First-principles data

compound; space group; case; method; remark; surface energy γ [J m⁻²]
RuWTa4; P4/mmm; (110) slab, 6.8 Å film; MS-B86bl; doubtful: it includes the strain energy of another functional's geometry; 2.95
Ca2Pd2Ga; C2/c; (100) surface, 19.1 Å film; PET-MAD-S 1.6 (machine-learned potential); -; 0.93
Ru5W; P-62m; (10-10) slab, 16.3 Å film; MACE-MPA-0 (machine-learned potential); -; 3.06
CrSrBaO4; P2_1/m; (010) slab, 8.7 Å film; GGA-PBEsol; -; 0.54
NbVN2; Imm2; (100) surface, 5.7 Å film; MACE-MPA-0 (machine-learned potential); -; 1.83
CaLiSb; Pnma; (001) slab, 8.2 Å film; r²SCAN; -; 0.76
KBiSTe; R3m; (11-20) surface, 8.6 Å film; LDA; doubtful: it includes the strain energy of another functional's geometry; 0.50
Hf2PdSi2; C2/m; (100) surface, 4.5 Å film; HSE; doubtful: it includes the strain energy of another functional's geometry; 2.24
Sc3TiIr4; P4/mmm; (110) surface, 8.7 Å film; r²SCAN; -; 2.02
RhCaN; P4/mmm; (110) slab, 12.6 Å film; r²SCAN; -; 0.85
Nb2AuC; R3m; (11-20) surface, 6.2 Å film; HSE; doubtful: it includes the strain energy of another functional's geometry; 2.27
Fr2MgF4; I4/mmm; (100) surface, 10.5 Å film; HSE; -; 0.29
ScRbTe2; P6_3/mmc; (11-20) slab, 4.3 Å film; GGA-PBEsol; -; 0.27
PtCo4; I4/m; (110) slab, 4.0 Å film; HSE; doubtful: it includes the strain energy of another functional's geometry; 1.93
SnCuScSe2Te; Cmcm; (010) slab, 13.4 Å film; r²SCAN; -; 0.15
CuHg2InSe4; Cm; (010) surface, 10.5 Å film; MACE-MPA-0 (machine-learned potential); -; 0.18
TlIO4; I4_1/a; (001) slab, 12.6 Å film; OFR2; doubtful: it includes the strain energy of another functional's geometry; 0.18
InTi8; I4/mmm; (001) slab, 7.8 Å film; PET-MAD-S 1.6 (machine-learned potential); -; 1.86
SnInCu6; P-6m2; (11-20) slab, 8.1 Å film; HISS; doubtful: it includes the strain energy of another functional's geometry; 1.16
NiTaSi; P-62m; (10-10) slab, 10.6 Å film; HSE; doubtful: it includes the strain energy of another functional's geometry; 2.96
Ti3Ir2NiIn2Al; Amm2; (010) surface, 6.3 Å film; r2SCAN-L; doubtful: it includes the strain energy of another functional's geometry; 1.74
SnPb4SeTe4; I4mm; (110) slab, 9.5 Å film; HSE; -; 0.15
CdMg2Te3; Cc; (010) slab, 13.7 Å film; r2SCAN+D3(BJ)-ATM; -; 0.41
NiPd3; I4/mmm; (100) slab, 5.7 Å film; HSE; doubtful: it includes the strain energy of another functional's geometry; 1.26
HfZrCSi; P4/mmm; (110) surface, 5.0 Å film; r²SCAN; -; 1.05
GeS2; Fdd2; (010) surface, 9.4 Å film; MACE-MPA-0 (machine-learned potential); -; 0.27
Zn2Pd3Nb; P4/mmm; (110) slab, 6.0 Å film; optPBE-vdW; doubtful: it includes the strain energy of another functional's geometry; 1.64
InHf2N; R3m; (11-20) slab, 4.8 Å film; HSE; doubtful: it includes the strain energy of another functional's geometry; 1.79
Ni3Pt2Co; P-3m1; (10-10) slab, 9.1 Å film; LDA; doubtful: it includes the strain energy of another functional's geometry; 2.67
Al3NiNb2; P6_3/mmc; (10-10) slab, 13.3 Å film; SOGGA; doubtful: it includes the strain energy of another functional's geometry; 2.44
CuLi5O4; P-1; (100) slab, 9.9 Å film; PBEsol+U+D3(BJ); doubtful: it includes the strain energy of another functional's geometry; 1.21
MgSnGe2O6; C2/c; (001) surface, 8.0 Å film; GGA-PBEsol; -; 0.83